Task: estimate the r²SCAN+rVV10//rev-vdW-DF2 result for the reaction MoCl5(g) + 9 SiH2I2(g) → MoSi2(s) + 9/2 SiI4(g) + 5/2 SiCl2(g) + 9 H2(g) (remark: this method missed its lab check, putting depositions too far uphill).
Answer: reaction energy without zero-point or thermal corrections -0.61 eV, reaction free energy at 200 °C with each gas at 1 bar -3.57 eV, reaction free energy at 300 °C with each gas at 1 bar -4.11 eV and reaction free energy at 400 °C with each gas at 1 bar -4.66 eV